Calculated properties

crystal  space group  system  functional  remark  result  experiment
pair of neutral Ca and Zr atoms in vacuum  -  energy: CM frame, scattering: classical, potential: repulsive part, state: lowest found  scalar-relativistic LDA  not checked against measurements  momentum-transfer cross section (at 100 eV) 4.10 Å²; momentum-transfer cross section (at 300 eV) 2.49 Å²; momentum-transfer cross section (at 1000 eV) 1.28 Å²; momentum-transfer cross section (at 3000 eV) 0.618 Å²  -
low-density amorphous InGaZnO$_{4}$ (5.24 g/cm³)  -  O atom (bonded to 2 In and 1 Ga; 3.71 Å from the defect) at an O vacancy holding one H (charge +1; as H on metal; the missing O was bonded to 2 In and 2 Zn; nearest metals In at 2.2 Å, Zn at 2.3 Å, Zn at 3.2 Å, In at 3.3 Å and Ga at 3.5 Å)  HSE06 on r2SCAN geometries  such values missed their lab check; a learned potential made the glass; includes a lasting rearrangement of the glass  quadrupole coupling C_Q of ¹⁷O 5.40 MHz  -
first transition state in the aqueous cleavage of the Si-C bond of Si(OH)2F-CH2SiH3 (a cluster model of SiC or SiCO) by acid hydrolysis with H3O⁺  -  3 further explicit waters, etchant at 1 mol/L, direct path with no adduct; at this point: H transfer  B3LYP-D4/C-PCM  -  Si-C distance (bond to the leaving group) 1.908 Å; magnitude of the imaginary frequency 1012 cm-1  -
second transition state in the aqueous cleavage of the Si-N bond of Si(OH)-NH at a corner of the cage Si4(NH)6, whose other corners bear H (a cluster model of silicon nitride) by OH⁻  -  3 further explicit waters, etchant at 1 mol/L, associative path; at this point: Si-N breaks and 2 H transfers  ωB97M-V/SMD//B3LYP-D4  -  Si-N Wiberg bond order (bond to the leaving group) 0.45; intrinsic atomic orbital charge on the central Si 1.73 e; intrinsic atomic orbital charge on the leaving N -1.08 e  -
TiBr$_{2}$* + H* → TiBr* + HBr* step on the (100) surface of TiN with mixed N/Ti termination  -  -  harmonic transition-state theory on optB88-vdW//rev-vdW-DF2  the same calculation in rev-vdW-DF2 missed its lab check on barriers; freeing the products takes more than this barrier; probably too high; only an estimate, as no saddle converged; a reactant or product has no intact minimum  log10 of the forward rate constant in s⁻¹ (200 °C, per site at unit coverages) -14.2; log10 of the forward rate constant in s⁻¹ (300 °C, per site at unit coverages) -9.2; log10 of the forward rate constant in s⁻¹ (400 °C, per site at unit coverages) -5.7  -
OH- and NH-terminated β-Si$_{3}$N$_{4}$(0001) (6.0 OH/nm², 6.0 NH/nm²)  -  tricarbonyl(trimethylenemethane)ruthenium adsorbed on a full inhibitor layer of bis(dimethylamino)dimethylsilane (bound by SiMe2(NMe2)2 + H* → SiC4H12N* + C2H7N; 2.0 per nm²), less one molecule per cell,, 1.50 nm² surface unit cell  HSE06-D3(BJ)//r2SCAN+rVV10  not checked against measurements; the slab has a lower form  molecular adsorption energy (negative if bound) -0.80 eV  -
the Σ43 (335)[1-10] symmetric tilt grain boundary in rock-salt TiC  -  -  r²SCAN  not checked against measurements  grain boundary energy 2.094 J/m²; excess volume per area 0.26 Å  -
zinc oxide  -  Ru atom occupying a Zn lattice site, lowest formation energy configuration for each q  HSE06  not checked against measurements  lowest principal value of the elastic dipole (positive if it expands the crystal) (charge 0) 5.0 eV; middle principal value of the elastic dipole (positive if it expands the crystal) (charge 0) 5.3 eV; highest principal value of the elastic dipole (positive if it expands the crystal) (charge 0) 7.2 eV  -
the reaction NH2N* → NHN* + H* on Cu(111)  -  -  harmonic transition-state theory on r2SCAN+rVV10//rev-vdW-DF2  the same calculation in rev-vdW-DF2 missed its lab check on barriers  log10 of the forward rate constant in s⁻¹ (200 °C) 1.3; log10 of the forward rate constant in s⁻¹ (300 °C) 3.3; log10 of the forward rate constant in s⁻¹ (400 °C) 4.7; log10 of the backward rate constant in s⁻¹ (300 °C, per site at unit coverages) 5.8  -
gas-phase ion-pair formation e⁻ + ZnMe(OSiMe3) → ZnMe⁺ + OSiMe3⁻ + e⁻  -  -  r2SCAN-D4//ωB97X-D3(BJ)  not checked against measurements  thermochemical threshold energy at 0 K 9.10 eV  -
the gas-phase reaction SnMe3Et → SnMe3 + Et  -  -  a collision-limit estimate on r2SCAN-D4//PBE0-D3(BJ)  not checked against measurements  log10 of an upper bound on the high-pressure rate constant in s⁻¹ (200 °C) -7.4; log10 of an upper bound on the high-pressure rate constant in s⁻¹ (300 °C) -2.8; log10 of an upper bound on the high-pressure rate constant in s⁻¹ (400 °C) 0.5  -
S on the Al site at the Σ11 (113)[1-10] symmetric tilt grain boundary in L1_2 Al$_{3}$Sc  -  1.11 nm² per solute atom  PBEsol  not checked against measurements  Rice-Wang change in the work of separation per solute atom (negative if embrittling) (solute left where the cleavage finds it) -0.99 eV  -
Al  Fm-3m  Cd on Al's site  PBEsol  this method missed its lab check  relaxation volume 6.0 Å³; slope of the formation energy with tensile biaxial strain in the (111) plane -35 meV/%; slope of the formation energy with tensile strain under uniaxial stress along [100] -9 meV/%  -
a free-standing (110) film of 8 cation layers cut from polar orthorhombic (Pca21) HfO2  -  polar axis c, with 3 × (O replaced by NH) on each face per 36 Å² cell  r2SCAN+rVV10  not checked against measurements  surface stress along the cell's 5.04 Å edge (positive if tensile) -3.38 N/m; surface stress perpendicular to the cell's 5.04 Å edge (positive if tensile) 2.57 N/m; magnitude of the shear surface stress along the cell's 5.04 Å edge 0.01 N/m  -
the gas-phase ion-pair formation e⁻ + SiMe(OSiH3) → Si(OSiH3)⁺ + CH3⁻ + e⁻  -  -  PBE0-D3(BJ)//ωB97X-D3(BJ)  not checked against measurements  thermochemical threshold energy at 0 K 9.51 eV  -
amorphous indium gallium zinc oxide with an atomic ratio of In:Ga:Zn = 2:2:1  -  O atom (bonded to 3 In and 1 Ga; to 3 In without the defect; 3.67 Å from the defect) at interstitial H (charge -1; as a hydroxyl; nearest metals Ga at 2.4 Å, In at 2.4 Å, Zn at 2.5 Å, Zn at 2.7 Å and In at 3.1 Å)  r²SCAN  such values missed their lab check; a learned potential made the glass; metals trap two of the electrons, and in HSE06 such forms are almost never as stable as charge +1; includes a lasting rearrangement of the glass  quadrupole coupling C_Q of ¹⁷O -2.75 MHz; field-gradient asymmetry η 0.60  -
Si(111) with one Cl on each top Si atom  -  etch step (*Si)2SiCl2 + Cl(g) → (*Si)SiCl3 + *Si• (Cl• breaking the Si-Si back bond; once the site has reacted with 1 Cl2), surface unit cell of 1.15 nm²  r2SCAN+rVV10  not checked against measurements; an adsorbed atom starts beneath the surface; includes the strain of a crowded layer; without the halogen atom's spin-orbit coupling  adsorption energy before reaction (negative if bound) -0.31 eV  -
Hf(OH)$_{3}$-OHf(OH)$_{3}$ cluster model of HfO$_{2}$ at the second transition state of Hf–O cleavage by F⁻(aq)  -  3 further explicit waters, etchant at 1 mol/L, a path on which the metal first binds the new group; at this point: Hf-O breaks  B3LYP-D4/C-PCM  -  Hf-O distance (bond to the leaving group) 3.133 Å; magnitude of the imaginary frequency 97 cm-1  -
cubic molybdenum  Im-3m, No. 229  (110)-oriented surface, unreconstructed surface  r2SCAN+rVV10 on rescaled PBEsol geometries  not checked against measurements  surface energy 3.36 J/m²  Mo (bcc, Im-3m): mean surface energy = 2.2 J/m²
monoclinic zirconia  -  Sb atom occupying a Zr lattice site, charge 0, spin 1/2, about C1 symmetry, nucleus: Sb with 6 O at 2.01 to 2.30 Å, part of the defect and with the most spin  PBEsol on HSE06 geometries  this charge is never the stable one; the isotropic part lacks core polarization; in a test radical the isotropic part was over 25% off the all-electron value  isotropic ¹²¹Sb hyperfine coupling a 13882 MHz; axial ¹²¹Sb hyperfine coupling b (A∥ = a + 2b) 59.0 MHz  -
Si in place of one W atom 5.1 Å below the Si-terminated tetragonal WSi2(112) surface  -  -  rev-vdW-DF2  this method missed its lab check on pure metals  substitution energy (Si taken from solid Si, W returned to solid W) 3.50 eV  -
P21/c monoclinic ZrO$_{2}$ with 6.25% Al and 6.25% Gd cation-site substitution and 3.12% compensating O-site vacancies  -  fully relaxed, single Zr$_{28}$Al$_{2}$Gd$_{2}$O$_{62}$ SQS  r2SCAN+rVV10  not checked against measurements; 4f levels left out  calculated band gap (counting any defect levels) 3.88 eV  -
a-SiO$_{2}$ with an OH site density of 4.1 sites/nm²  -  reaction O-H* + MoCp2H2 → O-MoH(C5H5)2* + H2 (MoCp2H2 = bis(cyclopentadienyl)dihydridomolybdenum) at a full inhibitor layer of bis(dimethylamino)dimethylsilane (bound by SiMe2(NMe2)2 + H* → SiC4H12N* + C2H7N; 2.1 per nm²), less one molecule per cell,, 1.45 nm² surface unit cell  optB88-vdW//r2SCAN+rVV10  not checked against measurements; a spectator ligand has slipped on or left its metal; includes a rearrangement of the surface; one patch of a glass that a learned potential made; the reference layer relaxed to a lower form; the slab has a lower form  transition-state energy (relative to the separated reactants) 1.55 eV; activation barrier (from the adsorbed state) 2.57 eV; shift of the transition-state energy by the inhibitor (inhibited less uninhibited surface, each at its best site) 1.72 eV  -
interstitial H in amorphous In-Ga-Zn oxide (In:Ga:Zn = 3:1:2)  -  charge +1, as a hydroxyl whose O is bonded to Ga at 1.92 Å, Zn at 2.07 Å, In at 2.52 Å, with the next O 1.72 Å from H  r²SCAN  a learned potential made the glass; this method's wavenumbers just missed their lab check  harmonic O-H stretch wavenumber 3202 cm-1; O-H bond length 0.992 Å; Bader charge of H 0.62 e  -
fcc-Al(111)/rs-TiN(001)/fcc-Al(111) with a 4-atomic-layer TiN film  -  in bottom-up order, commensurate supercell of 12:10:12 surface cells, at most 3.7% strain, no twist between close-packed rows, electrodes mutually aligned  r²SCAN  an idealized interface  net Bader charge per area of the lower Al 4.5 e/nm²; net Bader charge per area of the TiN -9.0 e/nm²; net Bader charge per area of the upper Al 4.5 e/nm²  -
cleavage of the TaCl$_{5}$–PH$_{3}$ bond in gas-phase TaCl$_{5}$(PH$_{3}$)  -  -  ωB97M-V//ωB97X-D3(BJ)  not checked against measurements  bond dissociation energy at 0 K 0.61 eV  -
AuAl  P21/m  -  r²SCAN  not checked against measurements  share of the Fermi surface area (open sheets) 100 %  -
HfSiO$_{4}$ glass  -  one Ar atom, site of lowest insertion energy in one supercell, nearest atom of the unperturbed glass 3.32 Å from its center, tightest contact Ar–O 3.37 Å, thermal motion neglected  r2SCAN+rVV10  a learned potential made the glass  Bader charge of Ar -0.01 e; largest displacement of an atom of the glass 0.05 Å; strain energy of the glass 0.00 eV  -
amorphous indium gallium zinc oxide with an atomic ratio of In:Ga:Zn = 10:1:1  -  O atom (bonded to 4 In; to 3 In and 1 Zn without the defect; 2.72 Å from the defect) at interstitial H (charge -1; as a hydroxyl; nearest metals In at 2.6 Å, Ga at 2.6 Å, Ga at 2.8 Å, In at 2.8 Å and In at 3.1 Å)  r²SCAN  such values missed their lab check; a learned potential made the glass; it may ionize in a larger cell; metals trap two of the electrons, and in HSE06 such forms are almost never as stable as charge +1; includes a lasting rearrangement of the glass  quadrupole coupling C_Q of ¹⁷O 2.98 MHz; field-gradient asymmetry η 0.65  -
disordered RuO2 layer on Ru(0001), with 3.8 OH per nm² (a model of ruthenium's native oxide) versus amorphous SiO2 with 4.1 OH per nm²  -  initial uptake of MoCl5 after the inhibitor (dimethylamino)trimethylsilane (100 Pa; a full layer wherever it stays), precursor at 10 Pa  transition-state theory on optB88-vdW//r2SCAN+rVV10 (no better than guessing on published processes)  r2SCAN+rVV10 missed its lab check on sticking probabilities; first steps on ideal surfaces, not a film's selectivity; one patch of a glass that a learned potential made; the limits are for a further step that takes 1 s or no time; the slab has a lower form; this approach missed its lab check on selectivity; uptake on oxidised Ru may be too low  lower limit of log10 of the uptake rate on oxidised Ru over that on SiO2 (250 °C) -2.0; upper limit of log10 of the uptake rate on oxidised Ru over that on SiO2 (250 °C) 4.2  -
cubic IrAl  Pm-3m, No. 221  freestanding 0.78 nm (111) film, thickness 9 atomic layers, two Al-terminated surfaces, T = 300 K, I ∥ [1-21]  RPBE on rescaled r2SCAN geometries  not checked against measurements  ballistic conductance per width (Fermi level shifted by -0.2 eV) 6.66 G₀/nm; ballistic conductance per width (Fermi level shifted by -0.1 eV) 6.32 G₀/nm; ballistic conductance per width (Fermi level shifted by +0.1 eV) 5.72 G₀/nm; ballistic conductance per width (Fermi level shifted by +0.2 eV) 5.86 G₀/nm  -
amorphous indium gallium zinc oxide with an atomic ratio of In:Ga:Zn = 2:3:1  -  O atom (neighbours Ga at 1.81 Å (which has 3 O), Ga at 1.87 Å (4 O), In at 2.25 Å (5 O); 2.86 Å from the defect) at an O vacancy (charge +1; the missing O was bonded to 2 Ga and 1 Zn; nearest metals Ga at 1.8 Å, Ga at 1.8 Å, Zn at 2.7 Å, Ga at 3.5 Å and Zn at 3.5 Å)  r²SCAN  not checked against measurements; a learned potential made the glass; this form is never the stable one in HSE06  isotropic ¹⁷O hyperfine coupling -21.7 MHz; principal ¹⁷O hyperfine value (smallest in size) -8.2 MHz; principal ¹⁷O hyperfine value (middle in size) -8.4 MHz; principal ¹⁷O hyperfine value (largest in size) -48.4 MHz  -